Simulation summary

compound, symmetry, case, functional, calculated energy band gap [eV], lab value
O6 Si2 Zr1, C222, -1.2% biaxial strain in the (001) plane, MS2, 5.36, -
Be1 O4 Te1, I-4, -, GW (G0W0@PBE), 5.33, -
Sc3InAl2N6, C2, -1% uniaxial strain along [001], PBE0, 3.20, -
Mo1 Nb1 Ni6, P-6m2, -, r²SCAN+rVV10, 0.00, -
Al5P3As2, R3m, +1% uniaxial strain along [0001], HSEsol, 1.85, -
Cl2 Fe1 In1 O2, -, isolated sheet, LDA, 0.00, -
O3 Y2, P21/m, -, PBE0@PBE, 5.31, "O3 Y2 (cubic, Ia-3): band gap 5.6 eV"
Hf1 O4 Zr1, P-4m2, -, GW (G0W0@LDA), 6.05, -
rhombohedral MoS2, -, +2.25% shear strain between [0001] and [11-20], GLLB-SC, 1.20, -
beta-NaS, -, "+3% biaxial strain in the (11-20) plane, other dimensions held", GW (G0W0@PBEsol), 2.75, -
Cd1 Hg2 Te3, C2, -, PBE0@PBE, 1.40, -
HfO2, Pca21, "+3% biaxial strain in the (001) plane, other dimensions held", HSE06, 6.06, unstrained HfO2 (phase not stated): band gap 5.68 eV (approximate value)